According to r²SCAN+rVV10, rhombohedral Hf2OsTe2 [R3m] has a net moment of 0.00 μB per atom.
At the DFT (PBE) level, rhombohedral RbMnCl4 [R-3] shows a net moment of 0.67 μB per atom.
At the DFT (PBE) level, SrB4O7 [C2] shows a net moment of 0.00 μB per atom.
According to r²SCAN+rVV10, orthorhombic Tb3TiBi5 [Pbcm] (remark: 4f moments left out; the magnetic order is undecided) has a net moment of 0.12 μB per atom.
At the r²SCAN+rVV10 level, cubic Na2O (sodium monoxide) [Fm-3m] shows a net moment of 0.00 μB per atom.
According to r²SCAN+U, orthorhombic MnFeGeO4 [Cmc21] (remark: the magnetic order is undecided) has a net moment of 0.57 μB per atom.
According to r²SCAN+U, rhombohedral BaLaNiRuO6 [R3] has a net moment of 0.00 μB per atom.
At the r2SCAN meta-GGA level, Heusler ScCu2In [Fm-3m] shows a net moment of 0.00 μB per atom.
According to DFT (PBE), B-ditantalum pentoxide has a net moment of 0.00 μB per atom.
According to r2SCAN meta-GGA, rock-salt lanthanum monobismuthide has a net moment of 0.00 μB per atom.
According to r2SCAN meta-GGA, tetragonal MnRuP [P4/nmm] has a net moment of 0.00 μB per atom.
According to r2SCAN meta-GGA, trigonal K2CeF6 [P-3m1] has a net moment of 0.00 μB per atom.
At the r2SCAN meta-GGA level, cubic Gd6GaSn [Fm-3m] shows a net moment of 5.89 μB per atom.
At the r²SCAN+D4 level, hexagonal Ga2TiBr6 [P63mc] shows a net moment of 0.00 μB per atom.
At the DFT (PBEsol) level, tetragonal TlGaF4 [P4/mbm] shows a net moment of 0.00 μB per atom.
According to r²SCAN+rVV10, monoclinic Sn2P2Se6 (tin hexaselenohypodiphosphate) [P21/c] has a net moment of 0.00 μB per atom.
According to r²SCAN+rVV10, PbAu2SeS [P212121] has a net moment of 0.00 μB per atom.
According to r²SCAN+U, cubic Ba2PaMoO6 [Fm-3m] has a net moment of 0.00 μB per atom.
At the r2SCAN meta-GGA level, tetragonal KBaOsO4 [I4mm] shows a net moment of 0.00 μB per atom.
According to r²SCAN+rVV10, monoclinic RbK2LuBr6 [P21] has a net moment of 0.00 μB per atom.
According to r2SCAN meta-GGA, KCuFeS2 [I-4m2] has a net moment of 0.00 μB per atom.
At the DFT (PBE) level, YCrV2O6 [C2/c] shows a net moment of 0.00 μB per atom.
According to r2SCAN meta-GGA, NaCuCl3 [Pnma] has a net moment of 0.00 μB per atom.
At the vdW-DF-cx level, trigonal LiSnN [P3m1] shows a net moment of 0.00 μB per atom.